First-principles data

DD-RSH-CAM gives CsRbV2N4 (F-43m) a calculated smallest direct gap of 1.408 eV.